Computed values

rev-vdW-DF2 gives the reaction Ru(tmm)* + O* → Ru* + CH2C(CH2)CH2O* on Ru(0001) (tmm: trimethylenemethane) (remark: the saddle is only one stage's, and another may be higher; a much lower path may exist; DFT didn't follow the whole path) a Ru-C bond length in the transition state (breaking bond) of 2.11 angstrom, a length of the forming C-O bond in the transition state of 1.89 angstrom, a magnitude of the imaginary frequency at the transition state in the rigid-slab approximation of 431 1/cm, a net atomic Bader charges summed over the adsorbate in the transition state of -0.89 e and a ZPE correction to the forward barrier of 0.03 eV.